DFT results

We ran DFT (PBEsol) on a (110)-oriented Ti2ReSi surface in Ama2, orthorhombic and found that its work function Φ is 3.9 eV.